Computed values

At the PET-OMat-S+D3(BJ) (machine-learned potential) level, ordered Hf0.25Zr0.75Se2 (P-3m1) (biaxially strained by -0.8% in the (0001) plane) shows a lowest optical-branch frequency at the BZ center (negative for an imaginary mode) of 67.06 cm-1.
According to Stillinger-Weber (force field), Hg2Cd3S2Te3 (Cm) has a lowest optical-branch frequency at the BZ center (negative for an imaginary mode) of 42.35 cm-1.
At the PBEsol level, Al5Cu (P-3m1) shows a lowest optical-branch frequency at the BZ center (negative for an imaginary mode) of 19.29 cm-1.
At the MACE-MPA-0 (machine-learned potential) level, ordered Si0.5Ge0.5 (Ama2) (-1% uniaxial strain parallel to [010]) shows a lowest optical-branch frequency at the BZ center (negative for an imaginary mode) of 84.02 cm-1.